Computed values

Task: estimate the HSE06 on r2SCAN geometries result for an In atom (bonded to 5 O; 2.07 Å from the defect) at an O vacancy (charge +2; the missing O was bonded to 1 In and 2 Ga; nearest metals Ga at 1.7 Å, Ga at 1.8 Å, In at 2.1 Å, Ga at 3.0 Å and Ga at 3.2 Å) in amorphous In-Ga-O with In:Ga = 1:1 (remark: such values missed their lab check, which had only other elements; a learned potential made the glass).
Answer: nuclear quadrupole interaction constant C_Q(¹¹⁵In) -312 MHz

Task: estimate the r2SCAN meta-GGA result for a Ti atom occupying a Hf lattice site neighboring N at an interstitial site in m-hafnia (ground-state structure at each charge state q) (remark: the supercell may bias an open shell's anisotropy; not checked against measurements).
Answer: min eig(Pij), elastic dipole tensor, q = +2, EF − E_VBM = 0 (positive for expansion) -3.5 eV, intermediate principal value of the elastic dipole tensor (positive = expansive) for charge state +2, Fermi level at the VBM -0.1 eV and maximum eigenvalue of the elastic dipole tensor Pij for q = +2 and EF = E_VBM (positive = expansive) 3.2 eV

Q: What does RPBE ΔSCF on r2SCAN+rVV10 geometries give for a surface Ru atom (bonded to H and 9 Ru; level with the adsorbate-free surface's top heavy atom; one of 2 alike) beside reacted SiH2(NEt2)2 (split into C8H20N2Si (on Ru) and 2 × H (on Ru)) on clean Ru(0001) (adsorption density 0.63 nm⁻²) (remark: its lab check passed, but had no case like this; other products may be lower)?
A: The BE(Ru 3d5/2) relative to the Fermi edge with single-line experimental calibration is 279.63 eV and the XPS chemical shift of Ru 3d5/2 from the substrate component is -0.36 eV.

Task: estimate the LAK on r2SCAN geometries result for a Ga atom (bonded to 4 O; 3.15 Å from the defect) at an O vacancy holding one H (charge +1; as H on metal; the missing O was bonded to 1 In, 1 Ga and 1 Zn; nearest metals Ga at 1.8 Å, Zn at 1.9 Å, In at 2.2 Å, Zn at 3.2 Å and Ga at 3.2 Å) in a-InGaZnO4 cooled at a rate of 270 × 10¹² K/s (remark: such values missed their lab check; a learned potential made the glass; the sign means little, as η is near 1).
Answer: ⁷¹Ga C_Q -18.0 MHz